Computed values

| crystal | symmetry | system | theory | remark | result |
|---|---|---|---|---|---|
| CeCu3GaAl | P2/m, no. 10 | biaxially strained by +2.4% in the (010) plane, cell otherwise fixed | DFT (LDA) | - | strain energy per atom 14.30 meV/atom; average in-plane normal stress (+ tensile, − compressive) 5.841 GPa |
| RuCo | Cm, no. 8 | -3% strain applied along the [001] axis | PET-OMat-S (machine-learned potential) | - | strain energy per atom 12.12 meV/atom; uniaxial stress (tension positive) -11.21 GPa |
| zinc-blende HgSe | - | ε_biax = +4.5% in the (001) plane | DFT-r2SCAN | - | strain energy per atom 11.90 meV/atom; average in-plane normal stress (+ tensile, − compressive) 1.422 GPa |
| SiO2 | P6222, no. 180 | ε_biax = -1.5% in the (10-10) plane | MACE-MPA-0 (machine-learned potential) | - | strain energy per atom 4.244 meV/atom; average in-plane normal stress (+ tensile, − compressive) -3.241 GPa |
| 2H-CuAlO2 | P63/mmc, no. 194 | ε_biax = +1% in the (0001) plane | rigid-ion Morse (force field) | - | strain energy per atom 2.317 meV/atom; average in-plane normal stress (+ tensile, − compressive) 3.702 GPa |
| Ga3PAs2 | Cm | -1.2% uniaxial strain along [001] | SevenNet-l3i5 (machine-learned potential) | - | strain energy per atom 0.773 meV/atom; uniaxial stress (tension positive) -0.899 GPa |
| Sc2In2AlN5 | R3m | +1.2% biaxial strain in the (0001) plane | PET-OMat-S (machine-learned potential) | - | strain energy per atom 4.455 meV/atom; average in-plane normal stress (+ tensile, − compressive) 5.023 GPa |
| Ga2Al2N3As | P3m1, no. 156 | +2% strain applied along the [11-20] axis | CHGNet 0.3.0 (machine-learned potential) | doubtful: it relaxed to a cell whose proportions differ from the given one's by over 8% | strain energy per atom 1.716 meV/atom; uniaxial stress (tension positive) 2.113 GPa |
| Ba2SrZr2SnO9 | P3m1, no. 156 | ε_biax = -2% in the (0001) plane | MACE-MPA-0 (machine-learned potential) | - | strain energy per atom 10.40 meV/atom; average in-plane normal stress (+ tensile, − compressive) -5.697 GPa |
| Ti5CN4 | I4/m, no. 87 | ε_biax = +1.6% in the (001) plane | CHGNet 0.3.0 (machine-learned potential) | - | strain energy per atom 5.948 meV/atom; average in-plane normal stress (+ tensile, − compressive) 5.922 GPa |
| RuIr | P-6m2, no. 187 | ε_biax = -1.2% in the (0001) plane | DFT-PBEsol | doubtful | strain energy per atom 8.905 meV/atom |
| CdHgAsI | R3m, no. 160 | ε_biax = +2.25% in the (11-20) plane | MACE-MPA-0 (machine-learned potential) | - | strain energy per atom 4.989 meV/atom; average in-plane normal stress (+ tensile, − compressive) 0.939 GPa |